| crystal | symmetry | method | average distance between Ca and its 9 nearest neighbours [angstrom] |
|---|---|---|---|
| CaBiBS$_4$ | C2/m | r2SCAN | 3.113 |